DFT results

| compound | case | method | remark | log10 of the net rate per site in s⁻¹ at 150 °C, ignoring competing reactions | log10 of the net rate per site in s⁻¹ at 250 °C, ignoring competing reactions | log10 of the net rate per site in s⁻¹ at 350 °C, ignoring competing reactions | log10 of the net rate per site in s⁻¹ at 450 °C, ignoring competing reactions |
|---|---|---|---|---|---|---|---|
| amorphous HfO2 with 6.7 OH per nm² | reaction SiMe2(C2H4CF3)(NMe2) → SiMe2(C2H4CF3)* + NMe2* (SiMe2(C2H4CF3)(NMe2) = (dimethylamino)dimethyl(3,3,3-trifluoropropyl)silane), 1.19 nm² cell, gas at 10 Pa | transition-state theory on rev-vdW-DF2//r2SCAN+rVV10 | this method missed its lab check on sticking probabilities; one patch of a glass that a learned potential made; other bonds change too; the product can fall back, so it assumes a further step that takes 1 s; the saddle covers only part of the step; with estimated vibrations | -14.5 | -15.0 | -15.3 | -15.5 |